Fr₂Np₂O₇ in C2/m was studied in r2SCAN, where its magnetization M equals 0.00 μB/atom.

Within r2SCAN, Sc₄Pd₉Al₂₄ in P-1 is found to have an average QTAIM atomic volume of Sc of 12.2 Å³, an average QTAIM atomic volume of Pd of 33.7 Å³ and an average QTAIM atomic volume of Al of 10.6 Å³.

Within r2SCAN+rVV10, Tl₂InAt₃ in Immm is found to have a conduction-band density-of-states effective mass of 0.60 m₀, an effective conduction band density of states (300 K) of 1.2e+19 cm⁻³, a splitting between the lowest and second-lowest conduction bands of 0.87 eV, a hole effective mass of 0.33 m₀, an effective hole mass for density of states calculations of 0.63 m₀ and a Nv at 300 K of 1.3e+19 cm⁻³.

Rb4NaH5 in R-3m was studied in HSE06, where its computed E_gap equals 3.88 eV.

C16H16N4O in P-1 was studied in r2SCAN+rVV10, where its avg. Bader charge (C) equals 0.26 e, its avg. Bader charge (H) equals 0.10 e, its avg. Bader charge (O) equals -1.28 e and its avg. Bader charge (N) equals -1.12 e.

Within r2SCAN, CeScO₂Se in P4mm is found to have a mn* parallel to the (001) plane of 2.3 m₀ and an effective electron mass in the c direction of 42 m₀.

Within r2SCAN, Nd3Co13B2 in P6/mmm is found to have a resistivity × MFP, worst axis of 21.8 ×10⁻¹⁶ Ω m² and a transport spin polarization of 48 %.

Within r2SCAN, Sc6Ru5 in Immm is found to have an avg. Bader charge (Sc) of 1.44 e and an avg. Bader charge (Ru) of -1.73 e.

Within r2SCAN, Ca₁₂Cu₆In in Im-3 is found to have an E_form of -0.11 eV/atom.

BaYAuSe3 in Cmcm was studied in r2SCAN+rVV10, where its shear modulus equals 26.1 GPa, its elastic modulus equals 67.4 GPa, its negative ratio of transverse to axial strain equals 0.29, its crystal density equals 6.92 g cm⁻³, its B equals 53.3 GPa and its A^U equals 0.70.

Within r2SCAN, CaAgAu2Zn4 in R-3m is found to have a spectral reflectance R(λ) at 450 nm of 65 %, a spectral reflectance R(λ) at 550 nm of 78 %, a spectral reflectance R(λ) at 633 nm of 80 % and a spectral reflectance R(λ) at 650 nm of 80 %.

Within r2SCAN, TiPdAg in P4/nmm is found to have a density of states at the Fermi level of 0.52 per eV per atom.